Simulation summary

- amorphous InGaZnO4, Zn atom (neighbours O at 2.04, 2.06, 2.14 and 2.25 Å; H at 1.80 Å; nearest metal Zn at 2.74 Å; 1.8 Å from the defect) at an O vacancy holding one H (charge +1; as H on metal; the missing O was bonded to 1 In and 3 Zn; nearest metals Zn at 1.9 Å, Zn at 2.0 Å, In at 2.0 Å, Zn at 2.8 Å and Zn at 3.3 Å): r2SCAN ΔSCF (remark: not checked against measurements; a learned potential made the glass; includes a lasting rearrangement of the glass; without the cell's charged background, about 0.2 eV higher per unit of positive charge) Zn 2p core-level shift (CLS) from the mean Zn binding energy in the pristine film 0.57 eV